Simulation summary

Calculations on a shorted capacitor of polar (Pca21) Hf0.5Zr0.5O2 (001) between W(110) electrodes (8 cation planes thick, ordered alloy, bcc W strained to fit the film, abrupt single-domain model, polarization counted from cubic fluorite, with Nb in place of the metal of the electrode's first plane at its top interface, polarized away from the top interface) with RPBE on r²SCAN+rVV10 geometries (remark: not checked against measurements) yield a shift of the top interface's electron barrier from the unmodified interface's of -0.36 eV.